Computed values

TlHf3S6 in P-62m by DFT-r2SCAN => cell volume per atom 25.2 Å³/atom
InBr in Fm-3m by DFT-r2SCAN => D_calc 4.44 g/cm³, energy above the convex hull of competing phases 55 meV per atom, cohesive energy 2.58 eV per atom [experiment: InBr (Cmcm): density 4.98 g/cm³]
NdNi2Sb2 (100) surface in P4/nmm by DFT-r2SCAN (remark: on (100), nearest to Ni) => r2SCAN final-state (FS) energy of CH4 split into neighbouring adsorbates 0.47 eV
BaAg4S3 in R-3m, element: Ag, temperature: 600, vacancies: 0 by PET-MAD corrected by r2SCAN+rVV10, by classical dynamics => log Ag tracer diffusivity (or upper bound) in the defect-free crystal at 600 K -5.13 log₁₀ of cm²/s, base-10 logarithm of the silver ion conductivity (or its upper limit) in the pristine crystal at 600 K from molecular dynamics using a DFT-corrected interatomic potential -0.12 S/cm, Ea for Ag diffusion (perfect lattice, DFT-corrected MLIP-MD) 0.15 eV
YCu2TlP2 in P-3m1 by BEEF-vdW => E_form -0.59 eV per atom
LiS in Fm-3m by DFT-PBE => E_form -0.53 eV per atom
ScMg2Al20 in Amm2, NM calculation by DFT-r2SCAN => calculated band gap Eg 0.00 eV
CaCuAl2 in R-3m by DFT-r2SCAN => cell volume per atom 18.5 Å³/atom